DFT results

When Ag at the Σ3 (112) coherent twin (symmetric tilt about [1-10]) in bcc W (occupying W lattice sites, 1.36 solutes per nm²) is calculated with PBEsol + Landauer transport (remark: the same calculation in r2SCAN missed its lab check on pure metals' clean boundaries; the functionals differ widely on the added resistance; may not be converged), the ΔRA relative to the clean boundary is 0.117 fΩ m², the AR is 1.08 fΩ m², the mean electron reflection probability is 49.9 % and the Landauer–Büttiker conductance per unit area is 0.4619 ×10¹⁵ S/m².
When Ni at the Σ = 9 (221)[1-10] symmetric tilt grain boundary in fcc Rh (occupying Rh lattice sites, 4.62 solutes per nm²) is calculated with r2SCAN + Landauer transport (remark: this method missed its lab check on pure metals' clean boundaries; what a magnetic solute adds depends strongly on the functional; the functionals differ on the solute's moment; may not be converged), the ΔRA relative to the clean boundary is 0.094 fΩ m², the AR is 0.498 fΩ m², the mean electron reflection probability is 52.9 % and the Landauer–Büttiker conductance per unit area is 1.062 ×10¹⁵ S/m².
We ran LAK + Landauer transport on Ru-for-Ni substitution at the (011) twin boundary of MnP-structure NiSi (segregant areal density 3.01 nm^-2) (remark: the same calculation in r2SCAN missed its lab check on pure metals' clean boundaries; may not be converged) and found that its ΔRA relative to the clean boundary is 0.44 fΩ m², its AR is 2.32 fΩ m², its mean electron reflection probability is 56.5 % and its Landauer–Büttiker conductance per unit area is 0.2436 ×10¹⁵ S/m².
We ran PBEsol + Landauer transport on the Mg-decorated Σ13 [-111](431) symmetrical tilt boundary in fcc copper (occupying Cu lattice sites, 3.07 solutes per nm²) (remark: the same calculation in r2SCAN missed its lab check on pure metals' clean boundaries; may not be converged) and found that its ΔRA relative to the clean boundary is 0.001 fΩ m², its AR is 0.141 fΩ m², its mean electron reflection probability is 14.1 % and its Landauer–Büttiker conductance per unit area is 0.9949 ×10¹⁵ S/m².
We ran PBEsol + SOC + Landauer transport on tungsten at a Σ3 (112)[1-10] symmetrical tilt grain boundary in face-centered cubic iridium (occupying Ir lattice sites, 2.76 solutes per nm²) (remark: the same calculation in r2SCAN missed its lab check on pure metals' clean boundaries; the solute hardly binds there; the solute's site lies off the boundary plane; may not be converged) and found that its ΔRA relative to the clean boundary is 0.091 fΩ m², its AR is 0.692 fΩ m², its mean electron reflection probability is 56.8 % and its Landauer–Büttiker conductance per unit area is 0.8205 ×10¹⁵ S/m².
When Mg at the (11-23)[1-100] symmetric tilt grain boundary in hcp Ru (substituting for Ru, 3.63 solute atoms per nm²) is calculated with LAK + Landauer transport (remark: the same calculation in r2SCAN missed its lab check on pure metals' clean boundaries; may not be converged), the ΔRA relative to the clean boundary is 0.076 fΩ m², the AR is 0.733 fΩ m², the mean electron reflection probability is 56.1 % and the Landauer–Büttiker conductance per unit area is 0.7659 ×10¹⁵ S/m².
When H in fcc Al (at the Σ3 (111)[1-10] coherent twin STGB) (interstitial occupancy, solute areal density of 7.24×10¹⁴ cm⁻²) is calculated with PBEsol + Landauer transport (remark: the same calculation in r2SCAN missed its lab check on pure metals' clean boundaries; the solute hardly binds there; the solute's site lies off the boundary plane; may not be converged), the ΔRA relative to the clean boundary is 0.139 fΩ m², the AR is 0.271 fΩ m², the mean electron reflection probability is 28.5 % and the Landauer–Büttiker conductance per unit area is 1.053 ×10¹⁵ S/m².
We ran LAK + Landauer transport on Mg substituting for Ru at the Σ3 (111)[1-10] symmetric tilt grain boundary in CsCl-type RuAl (segregant areal density 1.62 nm^-2) (remark: the same calculation in r2SCAN missed its lab check on pure metals' clean boundaries; may not be converged) and found that its ΔRA relative to the clean boundary is 0.17 fΩ m², its AR is 1.70 fΩ m², its mean electron reflection probability is 70.1 % and its Landauer–Büttiker conductance per unit area is 0.4135 ×10¹⁵ S/m².
When Mn substituting for Si at the (131) twin boundary in C54 TiSi2 (2.74 solute atoms per nm², with a the shortest axis and c the longest) is calculated with r2SCAN + Landauer transport (remark: this method missed its lab check on pure metals' clean boundaries; what a magnetic solute adds depends strongly on the functional; may not be converged), the ΔRA relative to the clean boundary is 0.11 fΩ m², the AR is 2.05 fΩ m², the mean electron reflection probability is 56.1 % and the Landauer–Büttiker conductance per unit area is 0.2739 ×10¹⁵ S/m².
We ran r2SCAN + Landauer transport on the Zn-decorated Σ9 [1-10] (221) symmetrical tilt GB in CsCl-type NiAl (Zn on Ni sites) (segregant areal density 4.06 nm^-2) (remark: this method missed its lab check on pure metals' clean boundaries; a lower structure may exist; may not be converged) and found that its ΔRA relative to the clean boundary is -0.1 fΩ m², its AR is 1.01 fΩ m², its mean electron reflection probability is 51.7 % and its Landauer–Büttiker conductance per unit area is 0.5113 ×10¹⁵ S/m².